- MgZnMo₂N₄ in P3̄m1, no. 164, under uniaxial strain of -3.6% in the [0001] direction, other dimensions fixed: PET-OMat-S (machine-learned potential) energy relative to the unstrained cell 24.60 meV/atom, uniaxial stress, positive in tension -22.72 GPa
- L12 Fe3Pt in Pm-3m, +3% uniaxial strain along [110]: MACE-MPA-0 (machine-learned potential) energy relative to the unstrained cell 2.350 meV/atom, uniaxial stress, positive in tension 1.689 GPa
- Sn₃GeTe₄ in P2/c, no. 13, uniaxial strain ε = +3% along [001]: PBEsol energy relative to the unstrained cell 3.603 meV/atom, uniaxial stress, positive in tension 1.517 GPa
- rock-salt lead telluride in Fm3̄m, no. 225, [110], [001] shear strain component = +1.2%: LDA energy relative to the unstrained cell 0.231 meV/atom, shear stress 0.192 GPa
- Ga₃Al₂N₄P in R3m, no. 160, uniaxial strain ε = -1.2% along [0001]: PET-OMAD-S (machine-learned potential) energy relative to the unstrained cell 1.562 meV/atom, uniaxial stress, positive in tension -3.389 GPa
- SnGeSe₂ in C2/m, no. 12, uniaxial strain ε = +2% along [0001]: r2SCAN energy relative to the unstrained cell 1.972 meV/atom, uniaxial stress, positive in tension 1.363 GPa
- SnPb₂Si₁₃ in P4̄2m, no. 111, -2.4% (001) biaxial strain: PET-MAD-S 1.6 (machine-learned potential) energy relative to the unstrained cell 10.10 meV/atom, mean in-plane stress, positive in tension -2.983 GPa
- InGa₂Al₃As₆ in P3m1, no. 156, under uniaxial strain of +1.6% in the [112̄0] direction, other dimensions fixed: GFN1-xTB (tight binding) energy relative to the unstrained cell 0.168 meV/atom, uniaxial stress, positive in tension 1.504 GPa
- In2Al5As6Sb in R3m, +1.5% uniaxial strain along [1-100]: vdW-DF3-opt1 energy relative to the unstrained cell 1.311 meV/atom, uniaxial stress, positive in tension 1.216 GPa
- InGaPAs in Cm, no. 8, under uniaxial strain of +3% in the [001] direction, other dimensions fixed: LDA energy relative to the unstrained cell 7.842 meV/atom, uniaxial stress, positive in tension 3.468 GPa
- Cd₂Be₄Se₃Te₃ in P3m1, no. 156, +1.6% (0001) biaxial strain: GAM energy relative to the unstrained cell 3.067 meV/atom, mean in-plane stress, positive in tension 1.373 GPa
- LaMn₂GeSi in I4mm, no. 107, +1.5% biaxial (001) strain at constant perpendicular cell length: PBEsol energy relative to the unstrained cell 6.262 meV/atom, mean in-plane stress, positive in tension 3.985 GPa
- orthorhombic tridymite (silica) in C222₁, no. 20, uniaxial strain ε = +2% along [100]: PET-OMat-S (machine-learned potential) energy relative to the unstrained cell 1.273 meV/atom, uniaxial stress, positive in tension 1.243 GPa
- Ga2Mg5Bi in I4/mmm, -0.8% biaxial strain in the (001) plane: PET-OMAD-S (machine-learned potential) energy relative to the unstrained cell 0.402 meV/atom, mean in-plane stress, positive in tension -0.307 GPa
- Ag₂GeS₃ in Cmc2₁, no. 36, +2.4% biaxial (100) strain at constant perpendicular cell length: SevenNet-l3i5 (machine-learned potential) energy relative to the unstrained cell 8.967 meV/atom, mean in-plane stress, positive in tension 2.456 GPa
- rhombohedral bismuth selenide in R3̄m, no. 166, under uniaxial strain of +3% in the [11̄00] direction, other dimensions fixed: PET-OMat-S+D3(BJ) (machine-learned potential) energy relative to the unstrained cell 6.141 meV/atom, uniaxial stress, positive in tension 2.224 GPa